DFT results

Formula  Symmetry  System  Functional  Mean fractional linewidth ⟨Γ/ω⟩ at T = 300 K from the phonon BTE (r2SCAN, one element assigned a different mass) [%]  Share of κ_lat due to interband phonon tunnelling at 300 K (r2SCAN, Boltzmann equation, mass substitution on one element) [%]  Four-phonon contribution to the total scattering rate of heat-carrying phonons at 300 K with one element's mass modified (BTE, r2SCAN) [%]  Mean free path above which phonons carry half of the heat at 300 K (Boltzmann transport equation, r²SCAN, altered mass for one element) [nm]
Y2SiTe  R-3m  temperature: 300, mass of: Si, mass: 69.7  Boltzmann equation in r2SCAN, with Si's mass set to 69.7  0.47  0.61  11.9  34.0
Ba3Al3N5  C2/c  temperature: 300, mass of: Al, mass: 69.7  Boltzmann equation in r2SCAN, with Al's mass set to 69.7  1.74  20.08  8.8  7.3